TaC in Fm-3m, in shear on (110) along [1-10], other stresses relaxed
functional: RPBE
remark: past the first instability in r2SCAN
shear force per unit deformed area at 24.5% shear strain: 32.9 GPa

O vacancy defect near the Si(001)–nitrided SiO2 interface, 2.7 Å deep in the a-SiO2 layer measured from interface 1, bonded to 2 Si
functional: r2SCAN meta-GGA
remark: one site in one model; shallow levels aren't counted
stable defect charge state q from VBM to CBM of Si: 0.00 e

amorphous In-Zn mixed oxide with a molar In-to-Zn ratio of 1:2, Zn atom (bonded to 4 O at 1.92 to 2.05 Å), defect-free quenched configuration #6
functional: r2SCAN with semicore states
remark: such values missed their lab check; a learned potential made the glass; the sign means little, as η is near 1
electric quadrupole interaction constant C_Q(⁶⁷Zn): -17.3 MHz

Al_Zn-doped MgZnO2 (Pmc2_1, 3.12% of Zn sites, 6.6×10^20 cm^-3), non-SOC calculation, ordered alloy host at its undoped r2SCAN lattice constants, periodic neutral impurity array
functional: r2SCAN meta-GGA
remark: the same calculation in HSE06 missed its lab check
optical band gap widening of the undoped host with the same number of electrons in the rigid-band model: 0.760 eV
rigid-band electron optical effective mass of the undoped host at equal carrier density: 0.439 m_e
rigid-band unscreened plasma energy of the pristine host at equal electron density: 1.44 eV

amorphous In-Ga mixed oxide with a molar In-to-Ga ratio of 3:1, In atom (neighbours O at 2.04, 2.07, 2.09, 2.26 and 2.29 Å; nearest metal Ga at 3.09 Å; 2.31 Å from the defect) at an O vacancy (charge +2; the missing O was bonded to 2 In and 2 Ga; nearest metals Ga at 2.3 Å, In at 2.3 Å, Ga at 2.4 Å, In at 2.6 Å and Ga at 3.4 Å)
functional: LAK on r2SCAN geometries
remark: such values missed their lab check, which had only other elements; a learned potential made the glass; includes a lasting rearrangement of the glass
¹¹⁵In quadrupolar coupling constant C_Q: -287 MHz
electric field gradient asymmetry parameter: 0.53

low-k organosilicate glass (SiCOH) with a 1:1 CH3:Si ratio (Si22C22O33H66 supercell), reaction Si-CH3 + HBr → Si-Br + CH4 of one molecule with one Si-CH3 bond, representative Si–C bond (1.84 Å), attacked Si bonded to O at 1.63, 1.63 and 1.63 Å and to C at 1.84 Å, leaving C with 3 H and 1 Si at 111°, 111° and 111° to the bond
functional: rev-vdW-DF2 on r2SCAN+rVV10 geometries
remark: not checked against measurements; the glass is a bond-switching model
ΔE(free molecule + empty glass → pre-reaction complex): -0.07 eV

bare Co(0001), ordered monolayer of the carboxylic acid C19H38O2 (R-COOH → RCOO* + ½ H2, R = octadecyl), 5.44 molecules per nm², 2 per cell
functional: rev-vdW-DF2
remark: not checked against measurements; uncertain by about 0.2 μB
m_spin(coated FM slab) − m_spin(uncoated FM slab): 0.0 μB per molecule

SiH3(NiPr2) over fluorinated c-Y2O3(111) (bixbyite, 3.1 F_br per nm²), molecularly adsorbed at 0.52 per nm²
functional: r2SCAN+rVV10
surface deformation energy: 0.57 eV
adsorbate strain energy (distortion/interaction analysis): 2.12 eV
interaction energy of the deformed adsorbate and surface: -4.06 eV
nonlocal correlation contribution to the adsorption energy (dispersion): -0.56 eV

α-GaN, F–As complex (FN–AsN), charge +1, spin 1/2, about C1 symmetry, nucleus: Ga with 2 N at 1.92 Å and 1 As at 2.28 Å, with the most spin
functional: HSE06 hybrid DFT
remark: this charge is never the stable one
nuclear quadrupole coupling constant (NQCC) of gallium-69: 36.2 MHz
asymmetry parameter η: 0.57
net spin within the atom's Voronoi cell: 0.325 electrons
s-orbital spin population in the atom's PAW sphere: 0.069 electrons
PAW-sphere p spin population of the atom: 0.138 electrons
integrated d spin density inside the atomic PAW sphere: 0.007 electrons

the gas-phase ligand exchange HfH3Cl + BH3 → HfH4 + BH2Cl
functional: r2SCAN-D4//ωB97X-D3(BJ)
remark: not checked against measurements
ΔH_r(T = 298 K): 126.8 kJ/mol

bond-breaking step H2O* → OH* + hydrogen adatom on molybdenum (110) with a preadsorbed C6H6 density of 1.7 nm⁻², supercell area of 1.75 nm²
functional: harmonic transition-state theory on r2SCAN+rVV10//rev-vdW-DF2
remark: the same calculation in rev-vdW-DF2 missed its lab check on clean surfaces' barriers; any barrier to entering the layer is left out
base-10 logarithm of the reaction probability per incident gas molecule at 300 °C, if not blocked by the layer: 0.0

non-crystalline In–Ga–Zn oxide with [In]:[Ga]:[Zn] = 1:4:1, O atom (bonded to 2 In and 1 Ga; 2.60 Å from the defect) at interstitial H (charge -1; as a hydroxyl; nearest metals Ga at 2.4 Å, Ga at 2.5 Å, In at 2.5 Å, Ga at 3.3 Å and Ga at 3.5 Å)
functional: r2SCAN meta-GGA
remark: such values missed their lab check; a learned potential made the glass; the structure isn't a minimum in HSE06; metals trap two of the electrons, and in HSE06 such forms are almost never as stable as charge +1; includes a lasting rearrangement of the glass
¹⁷O C_Q: 5.40 MHz
electric field gradient asymmetry parameter: 0.27